DFT-r2SCAN run on orthorhombic Ag4Al5CuSr2 (Amm2) finished: L* = 82, CIE 1976 a* coordinate = -1, CIELAB b* = 1, C*ab = 2
DFT-r2SCAN run on orthorhombic Eu2Si (Pnma) finished: L* = 73, CIE 1976 a* coordinate = 0.00, CIELAB b* = 1, C*ab = 1
DFT-r2SCAN run on tetragonal AlCu9Ga2 (P4/mmm) finished: L* = 81, CIE 1976 a* coordinate = 5, CIELAB b* = 1, C*ab = 5
DFT-r2SCAN run on orthorhombic AgAu2In2 (Pmmn) finished: L* = 85, CIE 1976 a* coordinate = 2, CIELAB b* = 3, C*ab = 4
DFT-r2SCAN run on MgPd2Cu2 (C2/m) finished: L* = 81, CIE 1976 a* coordinate = 0.00, CIELAB b* = 4, C*ab = 4
DFT-r2SCAN run on tetragonal Rh9W2Zn (P4/mmm) finished: L* = 86, CIE 1976 a* coordinate = -2, CIELAB b* = -3, C*ab = 3
DFT-r2SCAN run on monoclinic CuLa2PdPt (P21/m) finished: L* = 72, CIE 1976 a* coordinate = 0.00, CIELAB b* = 0.00, C*ab = 0.00
DFT-r2SCAN run on Ba2MoN3 (Cmce) finished: L* = 51, CIE 1976 a* coordinate = 9, CIELAB b* = -6, C*ab = 11
DFT-r2SCAN run on orthorhombic AuCu (Pmma) finished: L* = 84, CIE 1976 a* coordinate = 1, CIELAB b* = 9, C*ab = 9
DFT-r2SCAN run on tetragonal AlRu2Ti (P4/mmm) finished: L* = 77, CIE 1976 a* coordinate = -3, CIELAB b* = -3, C*ab = 4
DFT-r2SCAN run on NbCoRhZn (F-43m) finished: L* = 79, CIE 1976 a* coordinate = -1, CIELAB b* = -3, C*ab = 3
DFT-r2SCAN run on orthorhombic AlCa2Ir2Mg (Ibam) finished: L* = 80, CIE 1976 a* coordinate = 1, CIELAB b* = 3, C*ab = 4